Calculated properties

| formula | case | method | remark | transition level above valence band of amorphous InGaZn4O7 (+4/+2) [eV] |
|---|---|---|---|---|
| O vacancy with 2 added H atoms near the amorphous Al2O3/amorphous InGaZn4O7 interface | 0.7 Å into the amorphous Al2O3 from interface 1 | TASK | one site in one model; the passivant doesn't stay bonded at the defect; includes a wider rearrangement of the stack; the same calculation in HSE06 missed its lab check | 1.63 |
| O vacancy with 2 added H atoms near the amorphous HfO2/amorphous InGaZn4O7 interface | 6.7 Å into the amorphous InGaZn4O7 from interface 1 | HSE06 | one site in one model; one charge is only metastable; the glass itself may hold the carrier; the passivant doesn't stay bonded at the defect; includes a wider rearrangement of the stack; this method missed its lab check | 2.49 |